formula & symmetry & method & E$_{form}$ [eV per atom] \\
\hline
MnBiPbO$_6$ & P-31c & r²SCAN & -1.27 \\